DFT results

According to PBEsol, Ti2Sn (I4/mmm) (+3.6% shear, axes [001] and [100]) has a density of states within about 0.2 eV of the Fermi energy of 1.063 states/eV per atom, an average vF of 1.898 10⁵ m/s, a strain energy of 6.931 meV/atom and a tangential stress of 3.465 GPa. According to PBEsol, In4Co (I4/mmm) has a density of states within about 0.2 eV of the Fermi energy of 0.618 states/eV per atom. At the LDA level, NiPtAl2 (P4/mmm) (+1.6% uniaxial strain along [001], other dimensions held) shows a density of states within about 0.2 eV of the Fermi energy of 0.434 states/eV per atom and an average vF of 6.385 10⁵ m/s. According to optB86b-vdW, Pt2NiRu5 (I4/mmm) (in the Co2NiRu5 lattice) has a density of states within about 0.2 eV of the Fermi energy of 1.179 states/eV per atom. At the HSE06 level, Ga3In2N4Sb (Cm) shows a density of states within about 0.2 eV of the Fermi energy of 0.075 states/eV per atom. According to HSE03+SOC, Y2InGe (Amm2) has a density of states within about 0.2 eV of the Fermi energy of 0.587 states/eV per atom and an average vF of 4.020 10⁵ m/s. At the r2SCAN level, PtAu4 (I4/m) shows a density of states within about 0.2 eV of the Fermi energy of 0.309 states/eV per atom. At the LDA level, CrB-type TaB (under uniaxial strain of +1.5% in the [001] direction) shows a density of states within about 0.2 eV of the Fermi energy of 0.210 states/eV per atom and an average vF of 6.449 10⁵ m/s. At the HISS level, SrMgAu2Sn (I-4m2) shows a density of states within about 0.2 eV of the Fermi energy of 0.411 states/eV per atom. At the LDA level, Ga3AlAs3N (R3m) shows a density of states within about 0.2 eV of the Fermi energy of 0.079 states/eV per atom. According to r2SCAN+SOC, LaZnGa2 (R-3m) has a density of states within about 0.2 eV of the Fermi energy of 0.334 states/eV per atom and an average vF of 6.287 10⁵ m/s. At the r2SCAN+rVV10 level, TiTa7 (P4/mmm) shows a density of states within about 0.2 eV of the Fermi energy of 1.429 states/eV per atom. At the MS-B86bl level, Nb3Ni (Pm-3n) shows a density of states within about 0.2 eV of the Fermi energy of 1.111 states/eV per atom. At the LDA (VWN) level, Ta2Au2In (I4/mmm) shows a density of states within about 0.2 eV of the Fermi energy of 0.866 states/eV per atom. According to r2SCAN, ordered NbW0.5Mo0.5 (Cmm2) has a density of states within about 0.2 eV of the Fermi energy of 0.648 states/eV per atom, an average vF of 6.169 10⁵ m/s, a ħω_p (directional average) of 7.232 eV and a directionally averaged resistivity–mean free path product of 7.363 10⁻¹⁶ Ω m². At the PBEsol level, ordered Ba0.5Ca0.5N2 (C2) ((001) biaxial strain, ε = -1%) shows a density of states within about 0.2 eV of the Fermi energy of 0.454 states/eV per atom, a strain energy of 0.842 meV/atom and an average in-plane stress (σxx + σyy)/2 (tensile > 0) of -0.868 GPa.